Computed values

Sc-doped antipolar orthorhombic Pbca Hf₀.₅Zr₀.₅O₂ with 6.25% Sc on the cation sites and 1.56% charge-compensating O vacancies on the O sites, epitaxially strained to the (111) plane of the polar phase at -3% biaxial strain, in its own lowest-energy orientation, single Hf₁₅Zr₁₅Sc₂O₆₃ SQS / r²SCAN+rVV10 (remark: not checked against measurements) / shortest lattice parameter of the pseudocubic cell 4.970 Å / intermediate-length cell edge in the pseudocubic setting 5.021 Å / longest pseudocubic lattice constant 5.172 Å
antipolar Pbca phase of HfO₂, epitaxial constraint: polar phase (101), biaxial strain +2%, orientation chosen by lowest energy for this phase / DFT-LDA (remark: not checked against measurements) / shortest lattice parameter of the pseudocubic cell 4.980 Å / intermediate-length cell edge in the pseudocubic setting 5.077 Å / longest pseudocubic lattice constant 5.206 Å
ZrO₂:Sr (Pca2₁, 3.12% cation-site substitution, 1.56% of O sites vacant for charge balance), epitaxially strained to the (001) plane of the polar phase at +3% biaxial strain, in its own lowest-energy orientation, single Zr₃₁SrO₆₃ SQS / DFT-LDA (remark: not checked against measurements) / shortest lattice parameter of the pseudocubic cell 4.919 Å / intermediate-length cell edge in the pseudocubic setting 5.172 Å / longest pseudocubic lattice constant 5.379 Å
monoclinic Hf₀.₅Zr₀.₅O₂ (P21/c), epitaxially strained to the (011) plane of the polar phase at 0% biaxial strain, in its own lowest-energy orientation, single Hf₁₆Zr₁₆O₆₄ SQS / r²SCAN+rVV10 (remark: not checked against measurements) / shortest lattice parameter of the pseudocubic cell 5.098 Å / intermediate-length cell edge in the pseudocubic setting 5.250 Å / longest pseudocubic lattice constant 5.400 Å
monoclinic ZrO₂ (P21/c) with compensating vacancies on 1.56% of the O sites and 6.25 cat.% La successively filling adjacent cation planes perpendicular to the b axis of the polar phase, no applied stress or strain, modeled with a Zr₃₀La₂O₆₃ cell / r²SCAN (remark: not checked against measurements) / shortest lattice parameter of the pseudocubic cell 5.178 Å / intermediate-length cell edge in the pseudocubic setting 5.260 Å / longest pseudocubic lattice constant 5.341 Å
Hf₀.₅Zr₀.₅O₂:Co (9.38 cat%) in the monoclinic P21/c phase with compensating V_O on 4.69% of sites, zero stress, one Zr₁₅Hf₁₄Co₃O₆₁ special quasirandom structure (SQS) / r²SCAN (remark: not checked against measurements) / shortest lattice parameter of the pseudocubic cell 5.142 Å / intermediate-length cell edge in the pseudocubic setting 5.152 Å / longest pseudocubic lattice constant 5.306 Å
monoclinic (P21/c) HfO2 with Gd on 6.25% of the cation sites and Ta on 6.25% of the cation sites, stress-free, one quasi-random Hf28Gd2Ta2O64 cell / HSE (remark: not checked against measurements) / shortest lattice parameter of the pseudocubic cell 5.143 Å / intermediate-length cell edge in the pseudocubic setting 5.188 Å / longest pseudocubic lattice constant 5.318 Å
Pb-doped antipolar orthorhombic Pbca Hf₀.₅Zr₀.₅O₂ with 3.12% Pb on the cation sites and 1.56% charge-compensating O vacancies on the O sites, zero stress, one Zr₁₆Hf₁₅PbO₆₃ special quasirandom structure (SQS) / GGA-PBEsol (remark: not checked against measurements) / shortest lattice parameter of the pseudocubic cell 5.003 Å / intermediate-length cell edge in the pseudocubic setting 5.081 Å / longest pseudocubic lattice constant 5.249 Å
antipolar orthorhombic (Pbca) ZrO2 with Ba on 3.12% of the cation sites and compensating vacancies on 1.56% of the O sites, clamped to the polar phase's (001) plane at -2% biaxial strain, in its own lowest orientation, one quasi-random Zr31BaO63 cell / DFT-LDA (remark: not checked against measurements) / shortest lattice parameter of the pseudocubic cell 4.917 Å / intermediate-length cell edge in the pseudocubic setting 5.127 Å / longest pseudocubic lattice constant 5.238 Å
oxygen-deficient antipolar Pbca Hf₀.₅Zr₀.₅O₂ with cation fractions of 12.5% Al and 6.25% Ti compensated by vacancies at 3.12% of the oxygen positions, zero stress, one Hf₁₃Zr₁₃Al₄Ti₂O₆₂ special quasirandom structure (SQS) / GGA-PBEsol (remark: not checked against measurements) / shortest lattice parameter of the pseudocubic cell 5.003 Å / intermediate-length cell edge in the pseudocubic setting 5.015 Å / longest pseudocubic lattice constant 5.148 Å
polar orthorhombic (Pca21) ZrO2 with Sc on 6.25% of the cation sites and compensating vacancies on 1.56% of the O sites, clamped to the polar phase's (111) plane at +1% biaxial strain, in its own lowest orientation, one quasi-random Zr30Sc2O63 cell / DFT-LDA (remark: not checked against measurements) / shortest lattice parameter of the pseudocubic cell 5.029 Å / intermediate-length cell edge in the pseudocubic setting 5.064 Å / longest pseudocubic lattice constant 5.220 Å
ZrO₂:Yb (18.8 cat%) in the monoclinic P21/c phase with compensating V_O on 4.69% of sites, zero stress, one Zr₂₆Yb₆O₆₁ special quasirandom structure (SQS) / r²SCAN (remark: not checked against measurements; the monoclinic phase is strongly distorted) / shortest lattice parameter of the pseudocubic cell 5.207 Å / intermediate-length cell edge in the pseudocubic setting 5.210 Å / longest pseudocubic lattice constant 5.346 Å
P21/c-phase ZrO₂ doped with scandium (6.25% of cations), with oxygen vacancies on 1.56% of oxygen sites for charge compensation and on another 3.12% without compensation, zero stress, one Zr₃₀Sc₂O₆₁ special quasirandom structure (SQS) / r²SCAN (remark: not checked against measurements) / shortest lattice parameter of the pseudocubic cell 5.157 Å / intermediate-length cell edge in the pseudocubic setting 5.203 Å / longest pseudocubic lattice constant 5.324 Å
tetragonal (P42/nmc) Hf0.5Zr0.5O2 with Er on 6.25% of the cation sites and compensating vacancies on 1.56% of the O sites, clamped to the polar phase's (111) plane at +2% biaxial strain, in its own lowest orientation, one quasi-random Hf15Zr15Er2O63 cell / GGA-PBEsol (remark: not checked against measurements; the tetragonal cell is distorted, and is tetragonal only on average) / shortest lattice parameter of the pseudocubic cell 5.098 Å / intermediate-length cell edge in the pseudocubic setting 5.118 Å / longest pseudocubic lattice constant 5.213 Å
tetragonal Hf₀.₅Zr₀.₅O₂:Ce (P42/nmc, Ce at 3.12% of cations), zero stress, one Zr₁₆Hf₁₅CeO₆₄ special quasirandom structure (SQS) / r²SCAN+rVV10 / shortest lattice parameter of the pseudocubic cell 5.075 Å / intermediate-length cell edge in the pseudocubic setting 5.077 Å / longest pseudocubic lattice constant 5.199 Å
Hf₀.₅Zr₀.₅O₂ in the tetragonal P42/nmc structure with Al replacing 12.5% of the cations, charge-balanced by vacancies on 3.12% of the O sites, epitaxially strained to the (001) plane of the polar phase at -2% biaxial strain, in its own lowest-energy orientation, single Hf₁₄Zr₁₄Al₄O₆₂ SQS / r²SCAN+rVV10 (remark: not checked against measurements; the tetragonal cell is distorted, and is tetragonal only on average) / shortest lattice parameter of the pseudocubic cell 4.897 Å / intermediate-length cell edge in the pseudocubic setting 5.124 Å / longest pseudocubic lattice constant 5.170 Å
tetragonal (P42/nmc) Hf0.5Zr0.5O2 with La on 6.25% of the cation sites, Sc on 6.25% of the cation sites and compensating vacancies on 3.12% of the O sites, stress-free, one quasi-random Hf14Zr14La2Sc2O62 cell / DFT-LDA (remark: not checked against measurements) / shortest lattice parameter of the pseudocubic cell 5.067 Å / intermediate-length cell edge in the pseudocubic setting 5.068 Å / longest pseudocubic lattice constant 5.091 Å
Si-substituted Hf₀.₅Zr₀.₅O₂ (monoclinic, P21/c) with a Si cation fraction of 6.25%, epitaxially strained to the (001) plane of the polar phase at +1% biaxial strain, in its own lowest-energy orientation, single Hf₁₅Zr₁₅Si₂O₆₄ SQS / r²SCAN (remark: not checked against measurements) / shortest lattice parameter of the pseudocubic cell 5.085 Å / intermediate-length cell edge in the pseudocubic setting 5.152 Å / longest pseudocubic lattice constant 5.373 Å
monoclinic (P21/c) Hf0.5Zr0.5O2 with Al on 6.25% of the cation sites, compensating vacancies on 1.56% of the O sites and uncompensated vacancies on 1.56% of the O sites, stress-free, one quasi-random Hf15Zr15Al2O62 cell / GGA-PBEsol (remark: not checked against measurements) / shortest lattice parameter of the pseudocubic cell 5.098 Å / intermediate-length cell edge in the pseudocubic setting 5.157 Å / longest pseudocubic lattice constant 5.268 Å
tetragonal (P42/nmc) ZrO2 with Ce on 6.25% of the cation sites, clamped to the polar phase's (111) plane at 0% biaxial strain, in its own lowest orientation, one quasi-random Zr30Ce2O64 cell / DFT-LDA (remark: not checked against measurements) / shortest lattice parameter of the pseudocubic cell 5.054 Å / intermediate-length cell edge in the pseudocubic setting 5.059 Å / longest pseudocubic lattice constant 5.147 Å
antipolar orthorhombic (Pbca) HfO2 with Al on 6.25% of the cation sites and Nb on 6.25% of the cation sites, stress-free, one quasi-random Hf28Al2Nb2O64 cell / r²SCAN (remark: not checked against measurements) / shortest lattice parameter of the pseudocubic cell 4.974 Å / intermediate-length cell edge in the pseudocubic setting 5.041 Å / longest pseudocubic lattice constant 5.199 Å
tetragonal (P42/nmc) ZrO2 with Mg on 3.12% of the cation sites and Ta on 6.25% of the cation sites, stress-free, one quasi-random Zr29Ta2MgO64 cell / r²SCAN+rVV10 (remark: not checked against measurements) / shortest lattice parameter of the pseudocubic cell 5.070 Å / intermediate-length cell edge in the pseudocubic setting 5.071 Å / longest pseudocubic lattice constant 5.201 Å
HfO₂:Al (6.25 cat%) in the monoclinic P21/c phase with compensating V_O on 1.56% of sites, epitaxially strained to the (111) plane of the polar phase at +1% biaxial strain, in its own lowest-energy orientation, single Hf₃₀Al₂O₆₃ SQS / r²SCAN+rVV10 (remark: not checked against measurements; the monoclinic phase is strongly distorted) / shortest lattice parameter of the pseudocubic cell 5.030 Å / intermediate-length cell edge in the pseudocubic setting 5.157 Å / longest pseudocubic lattice constant 5.405 Å
tetragonal ZrO₂:Si (P42/nmc, Si at 6.25% of cations), epitaxially strained to the (111) plane of the polar phase at +2% biaxial strain, in its own lowest-energy orientation, single Zr₃₀Si₂O₆₄ SQS / GGA-PBEsol (remark: not checked against measurements; the tetragonal cell is distorted, and is tetragonal only on average) / shortest lattice parameter of the pseudocubic cell 5.064 Å / intermediate-length cell edge in the pseudocubic setting 5.136 Å / longest pseudocubic lattice constant 5.211 Å